First-principles data

Formula	Space group	Case	Theory	Result
AgAl4Cu	P3m1	-	DFT (PBEsol)	elastic constant C44 51.49 GPa; Poisson's ratio (Hill average) 0.302; longitudinal speed of sound in a polycrystal 5.620 km/s; transverse speed of sound in a polycrystal 2.990 km/s; elastic Debye temperature 400.1 K
ZrPtSSe3	Pm	sheet, 1 layer	r²SCAN+D3(BJ)-ATM	energy of formation -0.91 eV per atom
TiIrPt2	P4/mmm	Au substituting for Pt, 1 in 16	DFT (PBEsol)	substitution energy 1.02 eV
Al3AsNP	P1	Sb at the P position (Sb_P) (site 2 of 2), 1-in-8 replacement	DFT (r2SCAN)	lattice constant a 3.652 Å; lattice constant b 6.036 Å; lattice constant c 9.750 Å; mean distance from the doped site to its 4 nearest neighbours 2.539 Å; change in volume per atom 1.753 %